Computed values

With DFT (r2SCAN), we obtain for the asymmetric 33.6° grain boundary (-2 -13 5)/(-3 -3 2) (Σ33) in L12 Al3Sc (remark: a lower structure may exist) a largest interstitial void radius (void center to nearest nucleus) of 2.37 angstrom. Calculations on the asymmetric 52.2° grain boundary (3 -4 0)/(2 -11 10) (Σ75) in CsCl-type RuAl with DFT (r2SCAN) yield a largest interstitial void radius (void center to nearest nucleus) of 2.21 angstrom. With DFT (r2SCAN), we obtain for the Σ3 (774)/(558)[1-10] asymmetric tilt grain boundary in bcc Ta (remark: may depend on the cell's size) a largest interstitial void radius, measured to the nearest nucleus of 2.08 angstrom. With DFT (r2SCAN), we obtain for the (212) twin interface in C11b-type WSi2 a largest interstitial void radius, measured to the nearest nucleus of 2.11 angstrom. With DFT (r2SCAN), we obtain for a (-121) twinning interface in monoclinic HfO2 a largest interstitial void radius, measured to the nearest nucleus of 2.50 angstrom. Calculations on the asymmetric 35.4° grain boundary (1 -4 1)/(-11 -4 5) (Σ27) in fcc Ir with DFT (r2SCAN) yield a largest interstitial void radius (void center to nearest nucleus) of 2.18 angstrom. Calculations on the (21-32) TB in WC-type TaN with DFT (r2SCAN) yield a largest interstitial void radius, measured to the nearest nucleus of 2.07 angstrom. Calculations on the asymmetric 27.8° grain boundary (2 -8 7)/(-10 4 1) (Σ13) in CsCl-type NiAl with DFT (r2SCAN) yield a largest interstitial void radius (void center to nearest nucleus) of 1.96 angstrom. With DFT (r2SCAN), we obtain for the Σ13(431)[-111] symmetric tilt GB in fcc Cu a largest interstitial void radius, measured to the nearest nucleus of 1.92 angstrom. Calculations on symmetric [1-210] tilt GB on the (10-19) plane in hcp Ru with DFT (r2SCAN) yield a largest interstitial void radius, measured to the nearest nucleus of 2.09 angstrom. With DFT (r2SCAN), we obtain for the β-Sn STGB with boundary plane (501) and tilt axis [010] (remark: r2SCAN puts another bulk phase lower; a lower structure may exist; may depend on the cell's size) a largest interstitial void radius, measured to the nearest nucleus of 2.50 angstrom. With DFT (r2SCAN), we obtain for the Σ21 (4-21)[11-2] symmetric tilt grain boundary in rock-salt TiC a largest interstitial void radius, measured to the nearest nucleus of 2.04 angstrom. Calculations on the Σ27 (115)[1-10] symmetric tilt grain boundary in rock-salt TaC with DFT (r2SCAN) yield a largest interstitial void radius, measured to the nearest nucleus of 2.31 angstrom. Calculations on the Σ41 (540)[001] symmetric tilt grain boundary in bcc W with DFT (r2SCAN) yield a largest interstitial void radius, measured to the nearest nucleus of 2.03 angstrom. Calculations on the Σ7 (321)[-111] symmetric tilt grain boundary in diamond-cubic Si with DFT (r2SCAN) yield a largest interstitial void radius, measured to the nearest nucleus of 2.76 angstrom. With DFT (r2SCAN), we obtain for the asymmetric 22.6° grain boundary (13 -11 3)/(7 13 -9) (Σ13) in fluorite NiSi2 a largest interstitial void radius (void center to nearest nucleus) of 2.42 angstrom.